First-principles data

When Hg6 Mg1 Se5 Te2 in R3m, No. 160 is calculated with r²SCANh+SOC (remark: doubtful: the gap is so narrow that the bands may be crossed or inverted), the calculated VBM–CBM gap is 0.1 eV.

We ran DSH on Mg1 Na2 Te4 Zr1 in P2/m, No. 10 and found that its calculated VBM–CBM gap is 0.9 eV.

As measured, Pt0.5Ni0.5 (alloy, disordered fcc, Fm-3m) has a band gap of 0 eV (a metal, no gap). We ran HSE on Ni1 Pt1 in R-3m, No. 166 and found that its calculated VBM–CBM gap is 0.0 eV.

When Ga1 Mg1 Ru1 in Pmmm, No. 47 (+1.6% (100) biaxial strain) is calculated with HSE, the calculated VBM–CBM gap is 0.0 eV.

When Ge2 Si4 Ta2 Zr1 in C222, No. 21 is calculated with GGA-PBEsol, the calculated VBM–CBM gap is 0.0 eV.

When Na6Al2As3P in Cm is calculated with HSE, the calculated VBM–CBM gap is 1.8 eV.

We ran DFT-LDA on Ba1 Ca2 O2 Se2 Sr1 in P3m1, No. 156 and found that its calculated VBM–CBM gap is 2.6 eV.

We ran rVV10 on Br2 I2 O1 W1 in C2/m, No. 12 and found that its calculated VBM–CBM gap is 0.0 eV.

When Nb2 O8 Sr1 Ti1 in C2/m, No. 12 is calculated with HSE, the calculated VBM–CBM gap is 4.5 eV.

We ran HISS on MgDyAlPb2 in P3m1 and found that its calculated VBM–CBM gap is 0.0 eV.

We ran DFT-LDA on Au1 Br2 Cl1 Na4 in P2/m, No. 10 and found that its calculated VBM–CBM gap is 2.3 eV.

We ran GGA-PBEsol on O8 Si1 Sn3 in C2/m, No. 12 and found that its calculated VBM–CBM gap is 1.3 eV.